triclinic Ge$_{3}$Se$_{2}$O$_{4}$ in P1 by AM05 => calculated band-gap energy 1.44 eV